Calculated properties

[r2SCAN+rVV10] a-As2Se3, one Ar atom, at the migration bottleneck of one glass model, centred 1.73 Å from the nearest atom before gas insertion, tightest contact 3.21 Å from guest Ar to host As (remark: not checked against measurements; a learned potential made the glass; the top is approximate, as no saddle converged): ΔZPE (permeation barrier) = 0.02 eV